Computed values

SCAN predicts that LiAlC in F-43m has an electron effective mass of 0.27 m_0.
SG4 predicts that Cs2SeF2Cl4 in No. 139 has an electron effective mass of 0.94 m_0.
BEEF-vdW gives GeSSe in No. 14 an electron effective mass of 0.96 m_0.
rev-vdW-DF2 gives Ca2SrHf2O7 in No. 139 an electron effective mass of 0.51 m_0.
DFT (r2SCAN) predicts that ordered Zn0.25Cd0.25Hg0.5Te in No. 111 has an electron effective mass of 0.03 m_0.
DFT (r2SCAN) predicts that BaSr3Sn2Te6 in Cm has an electron effective mass of 0.27 m_0.
DFT (PBEsol) predicts that LaInSe2 in P21/m has an electron effective mass of 0.47 m_0.
EV93 gives calcium metaplumbate (CaPbO3) in No. 12 an electron effective mass of 0.35 m_0.
vdW-DF-cx predicts that Cd2Pb3S3Se2 in No. 44 has an electron effective mass of 0.84 m_0.
hybrid DFT (HSE06) predicts that MgCd3SeTe3 in Amm2 has an electron effective mass of 0.13 m_0.
DFT (PBEsol) gives Cd2Be4SOTe4 in C2 an electron effective mass of 0.20 m_0.
WC predicts that Rb2Au2SeS3 in Amm2 has an electron effective mass of 0.69 m_0.
DFT (r2SCAN) gives MgPb3S3Se in No. 160 an electron effective mass of 0.28 m_0.
r2SCAN+rVV10 gives Sc6AlN7 in No. 148 an electron effective mass of 0.27 m_0.
MVS predicts that aluminum niobate (AlNbO4) in No. 14 (remark: doubtful) has an electron effective mass of 0.80 m_0.
hybrid DFT (HSE06) predicts that MgAg2SiSe4 in No. 82 has an electron effective mass of 0.17 m_0.
DFT (r2SCAN) gives KRb3BeP2 in R3m an electron effective mass of 0.33 m_0.
DFT-LDA predicts that ordered Ca0.5Sr0.5I0.5Cl1.5 in No. 160 has an electron effective mass of 0.37 m_0.
DFT (r2SCAN) gives BaYSe2F in P4/mmm an electron effective mass of 0.35 m_0.
r2SCAN+SOC gives BeAg2SiS4 in No. 82 an electron effective mass of 0.26 m_0.
DFT (r2SCAN) predicts that Pb3Sn2SeTe4 in No. 166 (remark: doubtful) has an electron effective mass of 0.14 m_0.
r2SCAN+rVV10 gives MgWS4 in No. 15 an electron effective mass of 0.83 m_0.
r2SCAN+D4 gives RbCaH2F in No. 123 an electron effective mass of 0.50 m_0.
DFT (PBEsol) predicts that Mg2Si2P3Bi in No. 5 has an electron effective mass of 0.28 m_0.
DFT (r2SCAN) predicts that ordered CsLiTe0.75Se0.25 in No. 107 (remark: doubtful) has an electron effective mass of 0.73 m_0.
DFT (r2SCAN) predicts that Cs4Au2HCl in No. 10 (remark: doubtful) has an electron effective mass of 0.58 m_0.
r2SCAN+D4 predicts that TeAsBr in No. 156 has an electron effective mass of 0.25 m_0.
DFT (r2SCAN) predicts that Ba3Al4O9 in No. 166 has an electron effective mass of 0.92 m_0.
DFT (PBEsol) predicts that CaCdV2O7 in No. 5 has an electron effective mass of 1.94 m_0.
DFT (PBEsol) predicts that CsRbTe in No. 216 has an electron effective mass of 0.31 m_0.
DFT (PBEsol) gives LaZrSbO6 in P312 an electron effective mass of 0.57 m_0.
r2SCAN+D3(BJ) predicts that CdIn2SiO6 in No. 146 has an electron effective mass of 0.23 m_0.